DFT results

Crystal, Space group, Functional, Atomic volume [A^3/atom]
tetragonal MgSe, P4_2/mnm, PBEsol, 27.3